Relaxed structures from a DFT study of Bi on Ga's site in Ga3AlAs4 (P-43m)

They can include metastable forms and reference structures, such as a clean host or a free molecule. Learned potentials proposed many of the starting structures, and made any amorphous part.

A periodic cell (Al6As24BiGa17, charge +2), relaxed in DD-RSH-CAM with forces of up to 0.16 eV/Å left:
48
Lattice="-5.6712 -5.6712 5.6712 -5.6712 5.6712 5.6712 -5.6712 0 -11.3425" pbc="T T T"
As -7.213 1.299 -6.967
Ga -8.452 -2.781 -5.717
Al -5.616 -0.034 -5.629
Ga -8.558 2.892 -5.627
As -9.796 -4.372 -4.375
As -7.063 -1.425 -4.242
As -9.937 1.413 -4.243
As -4.246 1.414 -4.243
Ga -8.443 0.049 -2.875
Bi -11.34 -2.841 -2.835
Ga -2.832 -0.019 -2.836
Ga -5.656 2.828 -2.83
Ga -11.34 2.85 -2.836
As -4.252 -1.407 -1.408
As -12.742 1.413 -1.428
As -7.073 1.43 -1.405
As -9.923 4.247 -1.413
As -9.8 -1.308 -1.303
Al -11.37 0.046 0.047
Al -5.675 -0.008 -0.008
Ga -8.499 2.837 0.007
Ga -8.444 -2.888 0.052
As -12.738 -1.425 1.419
As -7.076 -1.404 1.425
As -9.913 1.422 1.423
As -4.281 1.414 1.412
As -7.085 4.263 1.408
Ga -5.681 -2.841 2.827
Ga -8.504 -0.004 2.836
Ga -2.891 -0.044 2.779
Ga -5.696 2.833 2.818
Ga -14.12 -0.043 2.894
Ga -11.312 2.834 2.851
As -7.089 -4.255 4.243
As -9.935 -1.403 4.246
As -7.096 1.423 4.249
As -4.277 4.246 4.243
As -4.272 -1.425 4.256
As -12.727 1.415 4.259
Ga -8.567 -2.889 5.616
Al -5.642 0.048 5.626
Al -5.723 5.637 5.631
Al -11.335 -0.008 5.681
Ga -8.512 2.837 5.664
As -7.21 -1.308 6.974
As -9.936 1.429 7.078
As -7.087 4.247 7.086
Ga -8.565 0.049 8.548

A periodic cell (Al6As24BiGa17, charge +1, net moment 1 μB), relaxed in DD-RSH-CAM with forces of up to 0.12 eV/Å left:
48
Lattice="-5.6712 -5.6712 5.6712 -5.6712 5.6712 5.6712 -5.6712 0 -11.3425" pbc="T T T"
As -7.23 1.256 -6.937
Ga -8.445 -2.802 -5.711
Al -5.63 -0.04 -5.625
Ga -8.547 2.87 -5.641
As -9.762 -4.414 -4.411
As -12.747 4.256 -4.258
As -7.061 -1.432 -4.229
As -9.934 1.419 -4.243
Ga -8.436 0.059 -2.862
Bi -11.329 -2.841 -2.836
Ga -2.824 -0.015 -2.84
Ga -11.33 2.851 -2.839
As -4.242 -1.403 -1.402
As -12.726 1.419 -1.436
As -7.047 1.446 -1.415
As -9.916 4.259 -1.419
As -9.759 -1.256 -1.264
Al -5.662 0.003 -0.007
Al -11.345 0.057 0.046
Ga -8.494 2.841 -0.006
Ga -8.439 -2.857 0.051
As -9.905 -4.258 1.417
As -12.719 -1.436 1.401
As -7.057 -1.394 1.436
As -9.911 1.446 1.432
As -4.255 1.416 1.403
As -7.078 4.266 1.397
Ga -11.308 -2.834 2.824
Ga -5.678 -2.835 2.841
Ga -8.495 0.014 2.832
Ga -2.883 -0.048 2.799
Ga -5.675 2.838 2.798
Ga -14.108 -0.049 2.863
Ga -11.314 2.839 2.869
As -7.084 -4.258 4.245
As -9.931 -1.393 4.231
As -7.079 1.445 4.235
As -4.26 4.241 4.224
As -4.27 -1.433 4.264
As -12.736 1.415 4.261
Ga -8.548 -2.858 5.614
Al -5.648 0.054 5.623
Al -5.693 5.633 5.621
Al -11.331 0.002 5.672
Ga -8.497 2.841 5.668
As -7.227 -1.265 6.938
As -9.941 1.444 7.079
Ga -8.553 0.056 8.527

A periodic cell (Al6As24BiGa17), relaxed in DD-RSH-CAM:
48
Lattice="-5.6712 -5.6712 5.6712 -5.6712 5.6712 5.6712 -5.6712 0 -11.3425" pbc="T T T"
As -7.265 1.201 -6.902
Ga -8.46 -2.827 -5.694
Al -5.656 -0.054 -5.615
Ga -8.553 2.842 -5.648
As -9.756 -4.456 -4.429
As -4.24 1.403 -4.257
As -12.754 4.257 -4.255
As -7.072 -1.445 -4.211
As -9.949 1.419 -4.237
Bi -11.343 -2.846 -2.826
Ga -5.663 -2.839 -2.782
Ga -2.834 -0.021 -2.836
Ga -8.451 0.055 -2.847
Ga -11.342 2.845 -2.834
As -4.252 -1.409 -1.391
As -12.733 1.418 -1.433
As -7.044 1.45 -1.419
As -9.926 4.257 -1.417
As -9.746 -1.225 -1.232
Al -5.67 0.005 0.001
Al -11.341 0.053 0.047
Ga -8.507 2.834 -0.012
Ga -8.458 -2.835 0.051
As -12.722 -1.451 1.393
As -4.249 1.409 1.4
As -9.928 1.456 1.442
As -7.087 4.261 1.392
As -7.06 -1.395 1.45
Ga -11.311 -2.835 2.813
Ga -14.116 -0.06 2.844
Ga -2.896 -0.064 2.823
Ga -8.503 0.023 2.834
Ga -5.674 2.835 2.784
Ga -5.695 -2.84 2.856
As -9.946 -1.391 4.22
As -7.079 1.455 4.229
As -4.263 4.229 4.213
As -7.097 -4.268 4.254
As -4.29 -1.453 4.277
As -12.761 1.407 4.272
Ga -8.551 -2.836 5.616
Al -5.668 0.051 5.627
Al -5.682 5.622 5.619
Al -11.341 0.003 5.671
Ga -8.501 2.835 5.678
As -7.259 -1.233 6.909
As -9.961 1.448 7.086
Ga -8.557 0.054 8.514

A periodic cell (Al6As24BiGa17, charge -2), relaxed in DD-RSH-CAM:
48
Lattice="-5.6712 -5.6712 5.6712 -5.6712 5.6712 5.6712 -5.6712 0 -11.3425" pbc="T T T"
As -7.663 0.81 -6.395
Ga -8.507 -2.736 -5.67
Al -11.228 0.067 -5.747
Al -5.601 -0.029 -5.561
Ga -8.526 2.908 -5.595
As -9.789 -4.354 -4.35
As -12.701 4.207 -4.301
As -7.035 -1.446 -4.163
As -9.951 1.472 -4.195
Bi -11.93 -3.437 -2.902
Ga -14.139 0.061 -2.867
Ga -8.493 0.034 -2.797
Ga -2.833 0.015 -2.828
Ga -11.376 2.818 -2.778
As -9.965 -1.389 -1.525
As -7.096 -4.254 -1.352
As -4.243 -1.421 -1.399
As -12.771 1.429 -1.351
As -7.034 1.459 -1.427
As -9.917 4.276 -1.416
Ga -8.542 -2.703 -0.066
Al -16.966 -0.018 -0.023
Al -11.233 0.022 -0.044
Al -5.667 0.011 -0.012
Ga -8.485 2.855 -0.014
As -4.266 1.471 1.347
As -9.866 -4.198 1.411
As -12.675 -1.37 1.392
As -7.057 -1.424 1.405
As -9.903 1.451 1.422
As -7.076 4.287 1.408
Ga -2.673 0.147 2.667
Ga -11.305 -2.8 2.813
Ga -14.106 -0.014 2.844
Ga -8.462 0.021 2.798
Ga -5.655 2.858 2.8
Ga -5.68 -2.848 2.875
Ga -11.34 2.791 2.901
As -4.213 -1.382 4.141
As -9.919 -1.357 4.208
As -7.048 1.44 4.218
As -7.086 -4.264 4.286
Ga -8.496 -2.756 5.641
Al -11.325 0.009 5.673
Ga -8.477 2.807 5.662
As -7.096 -1.234 6.934
As -9.94 1.438 7.087
As -9.883 -1.406 9.866

A periodic cell (Al6As24BiGa17, charge -1, net moment 1 μB), relaxed in DD-RSH-CAM:
48
Lattice="-5.6712 -5.6712 5.6712 -5.6712 5.6712 5.6712 -5.6712 0 -11.3425" pbc="T T T"
As -7.081 -1.412 -9.924
As -7.319 1.143 -6.848
Ga -8.46 -2.824 -5.693
Al -5.647 -0.052 -5.605
Ga -8.556 2.847 -5.646
As -9.713 -4.51 -4.48
As -7.074 -1.44 -4.204
As -9.949 1.428 -4.239
Bi -11.34 -3.024 -2.816
Ga -5.672 -2.831 -2.775
Ga -2.835 -0.02 -2.837
Ga -8.457 0.067 -2.838
Ga -11.343 2.833 -2.834
As -7.099 -4.254 -1.39
As -4.255 -1.402 -1.387
As -12.737 1.426 -1.428
As -7.042 1.456 -1.416
As -9.928 4.258 -1.421
As -9.795 -1.213 -1.271
Ga -8.488 -2.796 0.025
Al -5.67 0.008 0.003
Al -11.337 0.067 0.049
Ga -8.512 2.838 -0.011
As -9.904 -4.259 1.409
As -12.707 -1.458 1.391
As -7.07 -1.386 1.441
As -4.238 1.419 1.388
As -9.933 1.465 1.45
As -7.087 4.269 1.388
Ga -11.299 -2.833 2.819
Ga -5.705 -2.836 2.85
Ga -14.1 -0.064 2.846
Ga -2.915 -0.068 2.82
Ga -8.503 0.025 2.834
Ga -5.664 2.843 2.773
As -9.937 -1.383 4.232
As -7.072 1.464 4.218
As -4.261 4.233 4.203
As -7.105 -4.26 4.257
As -4.305 -1.458 4.28
Ga -8.518 -2.795 5.642
Al -5.674 0.064 5.625
Al -5.691 5.621 5.604
Al -11.341 0.007 5.67
Ga -8.494 2.839 5.676
As -7.202 -1.228 6.951
As -9.96 1.454 7.082
Ga -8.548 0.062 8.503
